Calculated properties

compound & system & method & remark & result \\
\hline
unimolecular decomposition SiBr$_2$I⁻ → Br + SiBrI⁻ in vacuum & - & ωB97M-V//ωB97X-D3(BJ) & not checked against measurements & ΔE$_{diss}$(0 K) 3.78 eV \\
Si(111) with a full monolayer of CH$_3$ in on-top sites & surface Si atom (bonded to 4 Si; 2.7 Å below the surface's top heavy atom; one of 9 alike) & PBEsol ΔSCF on r2SCAN+rVV10 geometries & - & Si 2p3/2 ionization potential (IP, relative to vacuum, aligned to one experimental line) 103.11 eV; binding energy offset of the silicon 2p3/2 photoemission peak from the substrate's own peak -0.09 eV \\
the Al adatom on Lu-terminated C15 Al2Lu(100) & ideal cut, lowest-energy termination & PBEsol & the same calculation in r2SCAN missed its lab check on pure metals' adatoms; this ideal face wouldn't be stable in equilibrium & slow-axis migration energy (slower of two orthogonal surface axes) 1.00 eV; activation energy of diffusion, formation plus migration (along the slower of two perpendicular surface axes, stoichiometric crystal at 300 °C) 1.20 eV; migration energy along the faster of two perpendicular surface directions 0.90 eV; activation energy of diffusion, formation plus migration (along the faster of two perpendicular surface axes, stoichiometric crystal at 300 °C) 1.09 eV \\
initially bare Ir(111), after adsorbing 1.3 N per nm² & reaction 1/2 N2(g) → N(surface), 0.76 nm² cell & r2SCAN+rVV10 & this method missed its lab check & mean differential reaction energy over the range from zero to this coverage -0.38 eV \\